1. CaZn3SeTe3 (R3m), biaxially strained by +1.6% in the (0001) plane: r2SCAN energy difference ΔE with respect to the unstrained lattice 3.964 meV/atom, mean in-plane stress (negative in compression) 1.276 GPa
2. orthorhombic CuGeO3 (Pmma), biaxially strained by +0.5% in the (001) plane: MACE-MPA-0+D3(BJ) (machine-learned potential) (remark: not the ground state) energy difference ΔE with respect to the unstrained lattice 0.271 meV/atom, mean in-plane stress (negative in compression) 0.717 GPa
3. Mg2SSe (R-3m), biaxially strained by +0.5% in the (0001) plane: optB88-vdW energy difference ΔE with respect to the unstrained lattice 0.450 meV/atom, mean in-plane stress (negative in compression) 0.725 GPa
4. KClF6 (R-3), +0.75% strain applied along the [11-20] axis: LDA energy difference ΔE with respect to the unstrained lattice 0.101 meV/atom, applied uniaxial stress (σ > 0 for tension) 0.319 GPa
5. CdZnTe2 (R3m), +6.75% shear strain between [1-100] and [0001]: bond-order (force field) energy difference ΔE with respect to the unstrained lattice 8.806 meV/atom, shear stress 1.328 GPa
6. CaSiTeO6 (P-6c2), +1.5% uniaxial strain along [0001]: SevenNet-0 (machine-learned potential) energy difference ΔE with respect to the unstrained lattice 1.110 meV/atom, applied uniaxial stress (σ > 0 for tension) 1.902 GPa
7. Sr2MnO4 (I4/mmm), under biaxial strain of +2.4% in the (100) plane, other dimensions fixed: SevenNet-l3i5 (machine-learned potential) (remark: not the ground state) energy difference ΔE with respect to the unstrained lattice 10.44 meV/atom, mean in-plane stress (negative in compression) 4.876 GPa
8. LuMoO4Cl (P-1), +2% biaxial strain in the (001) plane: optPBE-vdW energy difference ΔE with respect to the unstrained lattice 5.848 meV/atom, mean in-plane stress (negative in compression) 2.821 GPa
9. MgZnSSe (R3m), biaxially strained by +3% in the (10-10) plane: PBEsol energy difference ΔE with respect to the unstrained lattice 11.95 meV/atom, mean in-plane stress (negative in compression) 2.787 GPa
10. CdI2-type HfSe2, under biaxial strain of -3.6% in the (0001) plane, other dimensions fixed: LDA energy difference ΔE with respect to the unstrained lattice 29.14 meV/atom, mean in-plane stress (negative in compression) -5.648 GPa
11. C (R-3m), +1.2% shear strain between [1-100] and [0001]: vdW-DF3-opt1 (remark: doubtful: the cell may not be fully relaxed) energy difference ΔE with respect to the unstrained lattice -0.052 meV/atom, shear stress -0.091 GPa
12. In5AlAs3Bi3 (P3m1), under uniaxial strain of -3% in the [11-20] direction, other dimensions fixed: PBEsol energy difference ΔE with respect to the unstrained lattice 6.610 meV/atom, applied uniaxial stress (σ > 0 for tension) -2.106 GPa
13. TiGeO4 (Cmmm), +0.75% strain applied along the [001] axis: rigid-ion Morse (force field) energy difference ΔE with respect to the unstrained lattice 0.703 meV/atom, applied uniaxial stress (σ > 0 for tension) 3.009 GPa
14. AlIn3N2PAs (P1), -3% strain applied along the [001] axis: r²SCAN+D3(BJ)-ATM energy difference ΔE with respect to the unstrained lattice 6.529 meV/atom, applied uniaxial stress (σ > 0 for tension) -3.581 GPa
15. zinc-blende MgSe, biaxially strained by -2.25% in the (110) plane: r2SCAN energy difference ΔE with respect to the unstrained lattice 6.978 meV/atom, mean in-plane stress (negative in compression) -1.830 GPa
16. B1 NaF, biaxially strained by +1.5% in the (111) plane: PBEsol energy difference ΔE with respect to the unstrained lattice 1.248 meV/atom, mean in-plane stress (negative in compression) 1.331 GPa
17. Na2GeBr2Cl2 (Cmmm), +2% uniaxial strain along [010]: PET-OMat-S (machine-learned potential) energy difference ΔE with respect to the unstrained lattice 0.905 meV/atom, applied uniaxial stress (σ > 0 for tension) 0.509 GPa
18. SbTe5 (P2/m), biaxially strained by +2% in the (001) plane: PET-OMAD-S (machine-learned potential) energy difference ΔE with respect to the unstrained lattice 1.512 meV/atom, mean in-plane stress (negative in compression) 0.316 GPa
19. zinc-blende InP (F-43m), +1.6% strain applied along the [110] axis: OFR2 energy difference ΔE with respect to the unstrained lattice 1.662 meV/atom, applied uniaxial stress (σ > 0 for tension) 1.361 GPa
20. MgZrRu4 (F-43m), biaxially strained by +1% in the (001) plane: PET-OMAD-S (machine-learned potential) energy difference ΔE with respect to the unstrained lattice -0.983 meV/atom, mean in-plane stress (negative in compression) 1.113 GPa
21. Mg2SeTe (P4/mmm), sheared by +2.25% between the [100] and [001] axes: r2SCAN energy difference ΔE with respect to the unstrained lattice 1.448 meV/atom, shear stress 0.880 GPa
22. Al3PSb2 (Imm2), biaxially strained by +1.5% in the (001) plane: PBEsol+D3 energy difference ΔE with respect to the unstrained lattice 3.216 meV/atom, mean in-plane stress (negative in compression) 1.299 GPa
23. Mg2Cd3S5 (R3m), -0.75% biaxial strain in the (0001) plane: r2SCAN energy difference ΔE with respect to the unstrained lattice 0.874 meV/atom, mean in-plane stress (negative in compression) -0.774 GPa
24. Sn3MgO4 (Amm2), sheared by +3% between the [010] and [100] axes: r²SCAN+rVV10 energy difference ΔE with respect to the unstrained lattice 4.463 meV/atom, shear stress 2.792 GPa
25. Bi12SnO20 (I23), -1.2% strain applied along the [111] axis: r2SCAN energy difference ΔE with respect to the unstrained lattice 0.518 meV/atom, applied uniaxial stress (σ > 0 for tension) -0.843 GPa
26. MgCdZnS3 (R3m), under uniaxial strain of +2% in the [11-20] direction, other dimensions fixed: SevenNet-0 (machine-learned potential) energy difference ΔE with respect to the unstrained lattice 2.381 meV/atom, applied uniaxial stress (σ > 0 for tension) 1.625 GPa
27. cubic KTaO3, sheared by +1.8% between the [001] and [110] axes: PBEsol energy difference ΔE with respect to the unstrained lattice 1.276 meV/atom, shear stress 1.794 GPa
28. InGa3As4 (Pmm2), under biaxial strain of +1% in the (010) plane, other dimensions fixed: r2SCAN energy difference ΔE with respect to the unstrained lattice 2.442 meV/atom, mean in-plane stress (negative in compression) 1.587 GPa
29. K3InBr4 (I4/mmm), under biaxial strain of +3.6% in the (001) plane, other dimensions fixed: PET-OMat-S (machine-learned potential) energy difference ΔE with respect to the unstrained lattice 9.406 meV/atom, mean in-plane stress (negative in compression) 1.014 GPa
30. Mg3V2O8 (Cmce), biaxially strained by +1% in the (100) plane: PBEsol energy difference ΔE with respect to the unstrained lattice 1.624 meV/atom, mean in-plane stress (negative in compression) 2.344 GPa
31. V2Sn (I4/mmm), biaxially strained by +2% in the (100) plane: PET-OMat-S (machine-learned potential) energy difference ΔE with respect to the unstrained lattice 8.582 meV/atom, mean in-plane stress (negative in compression) 4.297 GPa
32. AlB2-type MgB2 (P6/mmm), -3% uniaxial strain along [11-20]: mBEEF (remark: doubtful) energy difference ΔE with respect to the unstrained lattice 10.79 meV/atom